WP2 [C2/m], +3.38% shear strain between [010] and [100] by DFT (PBEsol) -> DOS near EF (about ±0.2 eV) 0.273 states/eV per atom, energy difference ΔE with respect to the unstrained lattice 6.170 meV/atom, τ 4.054 GPa
Bi₂AgPSe₂ [I4̄m2] by r2SCAN meta-GGA -> DOS near EF (about ±0.2 eV) 0.236 states/eV per atom
Zr₂GeC MAX phase [P6₃/mmc] by r2SCAN meta-GGA -> DOS near EF (about ±0.2 eV) 0.361 states/eV per atom
Au₃AgNi₂Cr₂ [Fmmm], lattice fixed to that of Cr₂Pd₂AgAu₃ by BEEF-vdW -> DOS near EF (about ±0.2 eV) 0.849 states/eV per atom, spin polarization around the Fermi energy 60.60 %, largest single-site spin moment (m_max) 3.714 μ_B